First-principles data

| Crystal | Symmetry | Case | Theory | Remark | Result |
|---|---|---|---|---|---|
| amorphous SiO$_{2}$ surface bearing 4.1 OH groups per nm² | - | reaction [C11H19O2]* + Ru(tmm)(CO)3 → [C11H19O2]Ru(tmm)(CO)2* + CO (Ru(tmm)(CO)3 = tricarbonyl(trimethylenemethane)ruthenium) at a full inhibitor layer of 2,2,6,6-tetramethyl-3,5-heptanedione (enol) (bound by Hthd + OH* → C11H19O2* + H2O; 1.4 per nm²), less one molecule per cell,, 1.45 nm² supercell, gas pressure 10 Pa | transition-state theory on optB88-vdW//r2SCAN+rVV10 | not checked against measurements; from a constrained structure, not a true saddle; one patch of a glass that a learned potential made; the final products' energy is unknown; the slab has a lower form; with estimated vibrations | log10 of the net rate per site in s⁻¹, ignoring competing reactions (150 °C) -39.9; log10 of the net rate per site in s⁻¹, ignoring competing reactions (250 °C) -32.5; log10 of the net rate per site in s⁻¹, ignoring competing reactions (350 °C) -27.5 |
| ZnInGaO4 | R3m | W on Zn's site, ordered model, charge +4, no free-carrier scattering, 1e20 defects/cm³ | HSE06 (partly with r2SCAN force constants) + T-matrix and Boltzmann transport | the same calculation in r2SCAN missed its lab check on dopants that give free carriers; the defect's scattering is probably a little low; the real, disordered material conducts heat much less well | mean phonon-defect scattering rate from the force-constant change alone (0.5 THz) 0.10 ns⁻¹; mean phonon-defect scattering rate from the force-constant change alone (1 THz) 1.6 ns⁻¹; mean phonon-defect scattering rate from the force-constant change alone (1.5 THz) 10 ns⁻¹; mean phonon-defect scattering rate from the force-constant change alone (2 THz) 64 ns⁻¹; mean phonon-defect scattering rate from the force-constant change alone (3 THz) 100 ns⁻¹; mean phonon-defect scattering rate from the force-constant change alone (4 THz) 140 ns⁻¹ |